Calculated properties

substitutional defect Sc_Se in an unsupported 2H-WSe2 sheet one monolayer thick | HSE | thermodynamically stable charge state with the Fermi level at mid-gap 0.00 e | most positive thermodynamically stable charge 1 e | q_min (stable charge states) -1 e